Computed values

Formula & Symmetry & Theory & Drude plasma energy ħΩ_p [eV] & Root-mean-square Fermi velocity [×10⁵ m/s] & Electrical resistivity times electron MFP [×10⁻¹⁶ Ω m²] & Lowest plasma frequency ωp [eV] & Largest principal plasma frequency [eV] & Resistivity–mean free path product along the best axis [×10⁻¹⁶ Ω m²] \\
\hline
AlNi5P2 & Immm & r²SCAN & 4.59 & 4.05 & 10.4 & 3.75 & 5.38 & 8.03 \\
Hf5ZrFe6 & Cmmm & r²SCAN & 3.75 & 5.11 & 18.5 & 3.11 & 4.07 & 15.4 \\
IrFeCr & P-6m2 & r²SCAN & 2.83 & 2.78 & 20.2 & 2.38 & 3.56 & 13.7 \\
PtRh3Fe4 & Pmma & r²SCAN & 4.69 & 3.78 & 13.3 & 4.50 & 4.86 & 11.1 \\
La2Rh3IrGe4 & P-4m2 & r²SCAN & 4.04 & 4.48 & 14.4 & 2.41 & 4.64 & 11.1 \\
InAu2LaGe & P4/nmm & r²SCAN & 4.79 & 7.61 & 17.5 & 4.61 & 4.87 & 16.4 \\
GaPt9Nb2 & P4/mmm & r²SCAN & 2.44 & 2.28 & 21.1 & 1.77 & 2.71 & 16.7 \\
GaRhNi14 & Amm2 & r²SCAN & 4.39 & 2.68 & 9.01 & 4.08 & 4.69 & 8.28 \\